Calculated properties

monoclinic calcium tungsten nitride Ca₂W₂N₅ in C2/m, No. 12
functional: PBEsol
average of the 5 shortest interatomic distances from the Ca site: 2.479 angstrom